Calculated properties

GGA-PBEsol run on ilmenite cadmium metastannate, +4.5% biaxial strain in the (11-20) plane, other dimensions held finished: average nearest-neighbor distance ⟨d_NN⟩ = 2.137 Å, shortest Cd–X distance (X in the first shell) = 2.269 Å, maximum first-shell bond length around cadmium = 2.644 Å